{"compound": "LaAlGe", "space_group": "I41md", "system": "at 1 GPa", "method": "GGA-PBEsol", "remark": "doubtful", "N(E) within ~0.2 eV of EF [states/eV per atom]": 0.175}
{"compound": "CsCl-type CaTl", "space_group": "Pm-3m", "method": "GGA-PBEsol", "N(E) within ~0.2 eV of EF [states/eV per atom]": 0.492, "average Fermi velocity [10⁵ m/s]": 9.083, "Hill shear modulus [GPa]": 19.70, "VRH-averaged elastic modulus E [GPa]": 50.10, "elastic stiffness c11 [GPa]": 49.30, "elastic stiffness c12 [GPa]": 30.20}
{"compound": "RuAl", "space_group": "P3m1", "system": "cell parameters taken from AgAl", "method": "PW91", "N(E) within ~0.2 eV of EF [states/eV per atom]": 0.709, "average Fermi velocity [10⁵ m/s]": 3.029}
{"compound": "YAg2In", "space_group": "Fm-3m", "method": "SCAN", "N(E) within ~0.2 eV of EF [states/eV per atom]": 0.308, "average Fermi velocity [10⁵ m/s]": 7.950}